| crystal | space group | system | functional | remark | result |
|---|---|---|---|---|---|
| body-centered cubic Ta | - | Nb–vacancy pair (V_Ta–Nb_Ta), in the lowest form on its migration path | DFT-PBEsol | a rival form or path lies close; this method missed its lab check | algebraically smallest eigenvalue of P_ij, the elastic dipole tensor (positive if the crystal expands) -10.6 eV; intermediate principal elastic dipole component (sign convention: positive = expansive) -9.9 eV; maximum eigenvalue of the elastic dipole tensor P_ij (positive = expansive) -9.9 eV |
| zinc-blende GaAs | F-43m | B on Ga's site next to Ga on As's site, in its lowest form at each charge | DD-r2SCAN | - | algebraically smallest eigenvalue of P_ij, the elastic dipole tensor, in the +1 charge state with E_F at the valence-band edge (positive if the crystal expands) -8.9 eV; middle eigenvalue of the elastic dipole tensor, charge state +1, E_F at the valence band maximum (positive for lattice expansion) -7.4 eV; P_1 in the +1 charge state for E_F = E_v (elastic dipole principal values ordered P_1 ≥ P_2 ≥ P_3, positive for dilatation of the crystal) 1.0 eV |
| monoclinic ZrO2 | - | vacancy–Ta defect pair (V_O–Ta_Zr), in its lowest form at each charge | hybrid DFT (HSE06) | the supercell may bias an open shell's anisotropy; not checked against measurements | minimum principal component of the elastic dipole tensor for q = 0 (positive = expansive) -6.9 eV; intermediate eigenvalue of the elastic dipole tensor in charge state 0 (positive for lattice expansion) -5.6 eV; largest eigenvalue of the defect force-dipole tensor at charge 0 (positive when the defect expands the lattice) -4.4 eV |
| Ge | - | In–vacancy pair (V_Ge–In_Ge), in its lowest form at each charge | hybrid DFT (HSE06) | - | algebraically smallest eigenvalue of P_ij, the elastic dipole tensor, in the -2 charge state with E_F at the valence-band edge (positive if the crystal expands) -18.5 eV; middle eigenvalue of the elastic dipole tensor, charge state -2, E_F at the valence band maximum (positive for lattice expansion) -3.1 eV; P_1 in the -2 charge state for E_F = E_v (elastic dipole principal values ordered P_1 ≥ P_2 ≥ P_3, positive for dilatation of the crystal) 2.1 eV |
| rhombohedral AlLaO3 | R-3c | Mn incorporated on the Al sublattice (Mn_Al), in its lowest form at each charge | hybrid DFT (HSE06) | rough, as the host's stress is far from linear; the supercell may bias an open shell's anisotropy; not checked against measurements | minimum principal component of the elastic dipole tensor for q = 0 (positive = expansive) 4.9 eV; intermediate eigenvalue of the elastic dipole tensor in charge state 0 (positive for lattice expansion) 7.5 eV; largest eigenvalue of the defect force-dipole tensor at charge 0 (positive when the defect expands the lattice) 10.7 eV |
| ZrHfO4 | Pc | Sc–F defect pair (Sc_Hf–F_O), an ordered alloy, in its lowest form at each charge | DFT (r2SCAN) | not checked against measurements | algebraically smallest eigenvalue of P_ij, the elastic dipole tensor, in the -2 charge state with E_F at the valence-band edge (positive if the crystal expands) -0.7 eV; middle eigenvalue of the elastic dipole tensor, charge state -2, E_F at the valence band maximum (positive for lattice expansion) 12.5 eV; P_1 in the -2 charge state for E_F = E_v (elastic dipole principal values ordered P_1 ≥ P_2 ≥ P_3, positive for dilatation of the crystal) 14.6 eV |
| 4H-SiC | - | Ga–Ga defect pair (Ga_Si–Ga_Si), in its lowest form at each charge | DFT (r2SCAN) | the pair may not be bound; not checked against measurements | algebraically smallest eigenvalue of P_ij, the elastic dipole tensor, in the -2 charge state with E_F at the valence-band edge (positive if the crystal expands) 9.7 eV; middle eigenvalue of the elastic dipole tensor, charge state -2, E_F at the valence band maximum (positive for lattice expansion) 10.4 eV; P_1 in the -2 charge state for E_F = E_v (elastic dipole principal values ordered P_1 ≥ P_2 ≥ P_3, positive for dilatation of the crystal) 18.5 eV |
| ZnSe | - | vacancy–In defect pair (V_Se–In_Zn), in its lowest form at each charge | DD-r2SCAN | the pair may not be bound; not checked against measurements | algebraically smallest eigenvalue of P_ij, the elastic dipole tensor, in the +3 charge state with E_F at the valence-band edge (positive if the crystal expands) 16.5 eV; middle eigenvalue of the elastic dipole tensor, charge state +3, E_F at the valence band maximum (positive for lattice expansion) 16.8 eV; P_1 in the +3 charge state for E_F = E_v (elastic dipole principal values ordered P_1 ≥ P_2 ≥ P_3, positive for dilatation of the crystal) 16.8 eV |
| AlN | - | Zr–Zr defect pair (Zr_Al–Zr_Al), in its lowest form at each charge | hybrid DFT (HSE06) | not checked against measurements | algebraically smallest eigenvalue of P_ij, the elastic dipole tensor, in the -1 charge state with E_F at the valence-band edge (positive if the crystal expands) 5.8 eV; middle eigenvalue of the elastic dipole tensor, charge state -1, E_F at the valence band maximum (positive for lattice expansion) 34.1 eV; P_1 in the -1 charge state for E_F = E_v (elastic dipole principal values ordered P_1 ≥ P_2 ≥ P_3, positive for dilatation of the crystal) 38.3 eV |
| zinc-blende SiGe | F-43m | Ni incorporated on the Si sublattice (Ni_Si), an ordered alloy, in its lowest form at each charge | DD-r2SCAN | the same atoms are lower as another defect; the spin is unsure; not checked against measurements | minimum principal component of the elastic dipole tensor for q = 0 (positive = expansive) -6.5 eV; intermediate eigenvalue of the elastic dipole tensor in charge state 0 (positive for lattice expansion) -0.1 eV; largest eigenvalue of the defect force-dipole tensor at charge 0 (positive when the defect expands the lattice) -0.1 eV |
| GaN | - | F–Cd defect pair (F_i–Cd_Ga), in its lowest form at each charge | DFT (r2SCAN) | the pair may not be bound; not checked against measurements | algebraically smallest eigenvalue of P_ij, the elastic dipole tensor, in the -2 charge state with E_F at the valence-band edge (positive if the crystal expands) 18.8 eV; middle eigenvalue of the elastic dipole tensor, charge state -2, E_F at the valence band maximum (positive for lattice expansion) 20.2 eV; P_1 in the -2 charge state for E_F = E_v (elastic dipole principal values ordered P_1 ≥ P_2 ≥ P_3, positive for dilatation of the crystal) 23.6 eV |
| CuAu-I ordered GaInAs2 | - | vacancy–Sn defect pair (V_In–Sn_In), an ordered alloy, in its lowest form at each charge | hybrid DFT (HSE06) | the spin is unsure; not checked against measurements | minimum principal component of the elastic dipole tensor for q = 0 (positive = expansive) -12.5 eV; intermediate eigenvalue of the elastic dipole tensor in charge state 0 (positive for lattice expansion) -8.3 eV; largest eigenvalue of the defect force-dipole tensor at charge 0 (positive when the defect expands the lattice) -4.6 eV |
| low quartz (SiO2) | - | As–Al defect pair (As_Si–Al_Si), in its lowest form at each charge | hybrid DFT (HSE06) | the pair may not be bound; not checked against measurements | algebraically smallest eigenvalue of P_ij, the elastic dipole tensor, in the -2 charge state with E_F at the valence-band edge (positive if the crystal expands) -1.7 eV; middle eigenvalue of the elastic dipole tensor, charge state -2, E_F at the valence band maximum (positive for lattice expansion) 2.0 eV; P_1 in the -2 charge state for E_F = E_v (elastic dipole principal values ordered P_1 ≥ P_2 ≥ P_3, positive for dilatation of the crystal) 15.4 eV |
| HfSiO4 | I41/amd | Si on Hf's site next to a vacancy of Hf, in its lowest form at each charge | DFT (r2SCAN) | the supercell may bias an open shell's anisotropy; not checked against measurements | minimum principal component of the elastic dipole tensor for q = 0 (positive = expansive) -2.5 eV; intermediate eigenvalue of the elastic dipole tensor in charge state 0 (positive for lattice expansion) 6.2 eV; largest eigenvalue of the defect force-dipole tensor at charge 0 (positive when the defect expands the lattice) 18.5 eV |
| cubic Sc2O3 | - | vacancy–Sn defect pair (V_Sc–Sn_Sc), in the lowest form on its migration path | hybrid DFT (HSE06) | a rival form or path lies close; not checked against measurements | algebraically smallest eigenvalue of P_ij, the elastic dipole tensor, in the -2 charge state with E_F at the valence-band edge (positive if the crystal expands) 6.5 eV; middle eigenvalue of the elastic dipole tensor, charge state -2, E_F at the valence band maximum (positive for lattice expansion) 6.9 eV; P_1 in the -2 charge state for E_F = E_v (elastic dipole principal values ordered P_1 ≥ P_2 ≥ P_3, positive for dilatation of the crystal) 15.0 eV |
| AlAs | - | Te–Be defect pair (Te_As–Be_Al), in its lowest form at each charge | hybrid DFT (HSE06) | not checked against measurements | minimum principal component of the elastic dipole tensor for q = 0 (positive = expansive) -0.6 eV; intermediate eigenvalue of the elastic dipole tensor in charge state 0 (positive for lattice expansion) -0.6 eV; largest eigenvalue of the defect force-dipole tensor at charge 0 (positive when the defect expands the lattice) 0.0 eV |